DFT results

Zn2HgS3 (No. 1) by rVV10 (remark: doubtful: the cell and its end members may not have kept one structure) => excess enthalpy over a mechanical mixture of P3221 HgS and P3221 ZnS 38.21 meV atom⁻¹